DFT results

the reaction Ru(EtCp)(dmpd)* → Ru(CH3C(CH)CHC(CH2)CH3)(EtCp)* + H* on Ru(0001), dmpd: 2,4-dimethylpentadienyl | harmonic transition-state theory on optB88-vdW//rev-vdW-DF2 (remark: the same calculation in rev-vdW-DF2 missed its lab check on barriers; an adsorbed state has a lower form, perhaps behind a barrier) | log10 k_fwd (s⁻¹) at 200 °C: 9.0 | log10 k_fwd (s⁻¹) at 300 °C: 9.7 | log10 k_fwd (s⁻¹) at 400 °C: 10.2
surface reaction ScHI2_ads → ScI2_ads + H_ads on Al3Sc(111), Al/Sc termination | harmonic transition-state theory on rev-vdW-DF2 (remark: this method missed its lab check on barriers) | log10 k_fwd (s⁻¹) at 200 °C: 11.3 | log10 k_fwd (s⁻¹) at 300 °C: 11.7 | log10 k_fwd (s⁻¹) at 400 °C: 11.9 | log10(k_rev/s⁻¹) at 300 °C, per site at unit coverages: 11.3
the reaction Ir(C2H4)2(acac)* → Ir(CH3C(O)CC(CH3)O)(C2H4)2* + H* on Ir(211), acac: acetylacetonate | harmonic transition-state theory on rev-vdW-DF2 (remark: this method missed its lab check on barriers; it probably has a faster way to split) | log10 k_fwd (s⁻¹) at 200 °C: 6.0 | log10 k_fwd (s⁻¹) at 300 °C: 7.5 | log10 k_fwd (s⁻¹) at 400 °C: 8.5 | log10(k_rev/s⁻¹) at 300 °C, per site at unit coverages: -8.7 | log10 of the reactive sticking coefficient at 300 °C: 0.0
reaction Al(CH3CH(CH2)CH3)3* + TiCpCl3* → Al(CH3CH(CH2)CH3)3Cl* + TiCpCl2* on Al-terminated Al3Ti(110) | harmonic transition-state theory on r²SCAN+rVV10//rev-vdW-DF2 (remark: the same calculation in rev-vdW-DF2 missed its lab check on barriers; may include the slab's own magnetism; only an estimate, as no saddle converged) | log10 of the forward rate constant in s⁻¹ at 200 °C, per site at unit coverages: 7.4 | log10 of the forward rate constant in s⁻¹ at 300 °C, per site at unit coverages: 8.1 | log10 of the forward rate constant in s⁻¹ at 400 °C, per site at unit coverages: 8.6 | log10(k_rev/s⁻¹) at 300 °C, per site at unit coverages: 0.3